Computed values

Task: estimate the r2SCAN+rVV10//rev-vdW-DF2 result for the elementary step cyclo[CH(SiCl3)CHCHCHCH]* → c-C5H5* + SiCl3* on the silicon-terminated tetragonal MoSi2(112) surface (remark: not checked against measurements; the surface itself rearranges).
Answer: reaction energy (each species adsorbed separately) -0.11 eV

Task: estimate the optB88-vdW//rev-vdW-DF2 result for the elementary step Al(C2H5)3F* + * → Al(C2H5)3* + F* on Al3Ta(110) with Al termination (remark: this method puts whole depositions too far uphill).
Answer: reaction energy (each species adsorbed separately) 0.26 eV

Task: estimate the RPBE//rev-vdW-DF2 result for the step in which adsorbed CH3N(CH)CH3 and adsorbed O react to give adsorbed CH3N(C)CH3 and adsorbed OH on W(110) (remark: not checked against measurements).
Answer: reaction energy (each species adsorbed separately) 0.65 eV

Q: What does rev-vdW-DF2 give for the reaction Al(C2H5)(acac)* → Al(C2H5)* + acac* on Al-terminated RuAl(100) (acac: acetylacetonate) (remark: this method puts whole depositions too far uphill)?
A: The reaction energy (each species adsorbed separately) is 1.93 eV.

Q: What does r2SCAN+rVV10 give for the etch step *IrF + *F → IrF2(g) (the Ir is an adatom, and takes F from the terrace) on Ir(111) + 3.9 F nm⁻² (terrace) (A = 1.02 nm² per surface cell) (remark: not checked against measurements; the product is barely a minimum)?
A: The reaction energy (to the adsorbed products, before desorption) is 0.62 eV.

Q: What does RPBE//rev-vdW-DF2 give for conversion of surface-bound cyclo[C(O)CHCHCHCHCHCHCH] to cyclo[C(O)CCHCHCHCHCHCH] by O adatoms, with OH* as co-product, on Cu(111) (remark: not checked against measurements)?
A: The reaction energy (each species adsorbed separately) is 0.13 eV.

Q: What does RPBE//rev-vdW-DF2 give for H2_ads → 2 H_ads on Ru(0001) (C2H5 precoverage = 3.9 nm⁻²) (lateral cell area: 1.02 nm²) (remark: not checked against measurements; an adsorbed state may be short-lived)?
A: The reaction energy (each species adsorbed separately) is -0.62 eV.

Task: estimate the rev-vdW-DF2 result for the reaction Al(C2H5)3* + TiF4* → Al(C2H5)3F* + TiF3* on Al-terminated γ-TiAl(110) (remark: this method puts whole depositions too far uphill).
Answer: reaction energy (each species adsorbed separately) 0.56 eV

Q: What does r2SCAN+rVV10//rev-vdW-DF2 give for the reaction TaNBr* → TaBr* + N* on N-terminated ε-TaN(10-11) (remark: this method puts whole depositions too far uphill)?
A: The reaction energy (each species adsorbed separately) is 1.03 eV.

Task: estimate the HSE06-D3(BJ)//r2SCAN+rVV10 result for the reaction Mo(CO)6 → Mo(CO)5* + CO on silicon (100) surface, 2×1 dimer reconstruction, with one chlorine atom on each dimer atom (slab cell with a surface area of 1.18 nm²) (remark: not checked against measurements).
Answer: reaction energy (from the separated reactants to the adsorbed products) 0.71 eV, reaction energy (from the separated reactants to the separated products) 0.87 eV and desorption energy of the gaseous product 0.16 eV

Q: What does optB88-vdW//rev-vdW-DF2 give for IrF5(ads) → IrF4(ads) + F(ads) on Si-terminated IrSi(011) (axes b < a < c) (remark: this method puts whole depositions too far uphill)?
A: The reaction energy (each species adsorbed separately) is -1.98 eV.

Task: estimate the RPBE//rev-vdW-DF2 result for the elementary step *C2H2 → 2 *CH on the Ru/Si-terminated (110) facet of CsCl-structured RuSi (remark: not checked against measurements).
Answer: reaction energy (each species adsorbed separately) 0.65 eV

Q: What does rev-vdW-DF2 give for the reaction TaHCp2* → TaH(Cp)* + (Cp)* on Si-terminated TaSi2(10-12) (remark: this method puts whole depositions too far uphill)?
A: The reaction energy (each species adsorbed separately) is -1.00 eV.

Task: estimate the r2SCAN+rVV10//rev-vdW-DF2 result for the Langmuir–Hinshelwood step NH* + O* → OH* + N* on Si-terminated Mo3Si(110) (remark: not checked against measurements).
Answer: reaction energy (each species adsorbed separately) 0.73 eV

Task: estimate the optB88-vdW//r2SCAN+rVV10 result for the reaction [CHO2]* + Ru(tmm)(CO)3 → [CHO2]Ru(tmm)(CO)2* + CO (Ru(tmm)(CO)3 = tricarbonyl(trimethylenemethane)ruthenium) at a full inhibitor layer of HCOOH (bound by HCOOH + OH* → CHO2* + H2O; 1.4 per nm²) on SiOCH model surface of methylated a-SiO2 (2.8 Si-CH3/nm², 1.4 OH/nm²) (slab cell with a surface area of 1.45 nm²) (remark: not checked against measurements; one patch of a glass that a learned potential made; the slab may have a lower form).
Answer: reaction energy (from the separated reactants to the adsorbed products) 0.80 eV and reaction energy (from the separated reactants to the separated products) 0.94 eV

Task: estimate the optB88-vdW//rev-vdW-DF2 result for COH* dissociation into OH* and C* on the Si-terminated Mo5Si3(110) surface (remark: not checked against measurements).
Answer: reaction energy (each species adsorbed separately) -0.33 eV

Task: estimate the RPBE//rev-vdW-DF2 result for the reaction MoF5* + SiH3* → MoF4* + SiH3F* on Mo(110) (remark: this method puts whole depositions too far uphill).
Answer: reaction energy (each species adsorbed separately) -0.75 eV

Task: estimate the rev-vdW-DF2//r2SCAN+rVV10 result for the reaction Ru(tmm)(CO)3 → C7H5O3Ru* + H* (by C-H scission; Ru(tmm)(CO)3 = tricarbonyl(trimethylenemethane)ruthenium) at a full inhibitor layer of (dimethylamino)trimethylsilane (bound by SiMe3(NMe2) → SiC5H14N* + ½ H2; 2.0 per nm²), less one molecule per cell, on bare Co(0001) (1.47 nm² cell) (remark: not checked against measurements; no path to this product was searched).
Answer: reaction energy (from the separated reactants to the adsorbed products) -2.79 eV

Task: estimate the r2SCAN+rVV10 result for the reaction PH3 → PH2* + H* on amorphous Al2O3 with 7.2 OH/nm² (slab cell with a surface area of 1.11 nm²) (remark: not checked against measurements; one patch of a glass that a learned potential made; the slab has a lower form).
Answer: reaction energy (from the separated reactants to the adsorbed products, with the surface annealed) 1.32 eV

Task: estimate the RPBE//rev-vdW-DF2 result for SiH3OC(CH3)(CHC(CH3)(O))(ads) → acac(ads) + SiH3(ads) on CoSi2(110) (Co/Si-terminated) (acac: acetylacetonate) (remark: not checked against measurements; a lower, chelated state may have been missed).
Answer: reaction energy (each species adsorbed separately) -0.73 eV

Task: estimate the RPBE//rev-vdW-DF2 result for the reaction CH3CH2CH2CH* → CH3CH2CH2C* + H* on Si-terminated HfSi(210) (axes b < c < a) (remark: not checked against measurements).
Answer: reaction energy (each species adsorbed separately) 0.47 eV

Task: estimate the rev-vdW-DF2 on r2SCAN+rVV10 geometries result for the reaction Si-O + HF → Si-F + H-O of one molecule with one Si-O bond in amorphous Si42C10O64 cell representing H-free SiOC with 9 at.% C (scission of one 1.7 Å bond chosen for its low-lying transition state, with 3 O and 1 C around the attacked silicon and 2 Si subtending 125° at the leaving oxygen) (remark: the same calculation in r2SCAN+rVV10 missed its lab check on reaction energies; the glass is a bond-switching model).
Answer: reaction energy (from the free gas and the empty glass, negative if favourable) -1.42 eV

Task: estimate the rev-vdW-DF2//r2SCAN+rVV10 result for the etch step *TiF + *F → TiF2(g) (the Ti is an adatom, and takes F from the terrace) on Ti(0001) + 7.6 F nm⁻² (terrace) (A = 1.19 nm² per surface cell) (remark: not checked against measurements; its electronic state is in doubt; r2SCAN+rVV10's magnetism here may be an artefact; the initial surface has a lower form).
Answer: reaction energy (to the adsorbed products, before desorption) 0.22 eV and reaction energy (to the adsorbed product in its lowest form found) 0.03 eV

Q: What does RPBE//r2SCAN+rVV10 give for the reaction SiH2* → SiH* + H* (decomposition of an adsorbed fragment; the group's H moves to a surface Ge atom that is bonded to its site) bridging neighbouring atoms of two dimers in one row (Ge and Ge) on otherwise adsorbate-free Ge(001)-2×1 at −1.5% in-plane strain (lateral cell area of 2.48 nm²) (remark: not checked against measurements)?
A: The reaction energy is 0.56 eV and the reaction energy (to the product, at the best site found) is -0.03 eV.

Task: estimate the r2SCAN+rVV10//rev-vdW-DF2 result for the reaction NHN* → N2* + H* on Mo/N-terminated β-Mo2N(001) (remark: not checked against measurements).
Answer: reaction energy (each species adsorbed separately) -0.23 eV

Q: What does r2SCAN+rVV10//rev-vdW-DF2 give for IrF6* + AlCl2* -> IrF5* + AlCl2F* on Al/Ir-terminated IrAl (110) (remark: this method puts whole depositions too far uphill; the surface itself rearranges)?
A: The reaction energy (each species adsorbed separately) is -2.80 eV.

Q: What does HSE06-D3(BJ)//r2SCAN+rVV10 give for the reaction O-H* + Ru(cymene)(chd) → O-Ru(cymene)(chd·H)* (Ru(cymene)(chd) = (1,3-cyclohexadiene)(p-cymene)ruthenium) on amorphous HfO2 with 6.7 OH/nm² (slab cell with a surface area of 1.19 nm²) (remark: not checked against measurements; one patch of a glass that a learned potential made)?
A: The reaction energy (from the separated reactants to the adsorbed products) is -1.07 eV.

Task: estimate the optB88-vdW//rev-vdW-DF2 result for CH2C(CH2)NC* → CH2CCH2* + CN* on Ni-terminated δ-Ni2Si(100) (b < a < c) (remark: not checked against measurements).
Answer: reaction energy (each species adsorbed separately) 0.11 eV

Task: estimate the r2SCAN+rVV10//rev-vdW-DF2 result for the reaction AlH2(Cp)* → AlH(Cp)* + H* on Al/Ni-terminated NiAl(110) (remark: this method puts whole depositions too far uphill).
Answer: reaction energy (each species adsorbed separately) -0.13 eV

Task: estimate the r2SCAN+rVV10 result for the reaction RuCp2 → C10H9Ru* + H* (by C-H scission; RuCp2 = bis(cyclopentadienyl)ruthenium) on clean Pt(111) surface (slab cell with a surface area of 1.07 nm²) (remark: not checked against measurements; its electronic state is in doubt).
Answer: reaction energy (from the separated reactants to the adsorbed products) -2.06 eV

Q: What does RPBE//rev-vdW-DF2 give for the reaction Rh(acac)(CO)2* → Rh(acac)(CO)* + CO* on Al/Rh-terminated RhAl(110) (acac: acetylacetonate) (remark: this method puts whole depositions too far uphill)?
A: The reaction energy (each species adsorbed separately) is -1.01 eV.

Task: estimate the r2SCAN+rVV10//rev-vdW-DF2 result for ring opening of adsorbed cyclo[CCH(O)CH2CH2CCHCHCH] to CCHCHCHCCH2CH2CHO* on Rh(111) (remark: not checked against measurements; the slab's lower magnetic state isn't used).
Answer: reaction energy (each species adsorbed separately) -0.18 eV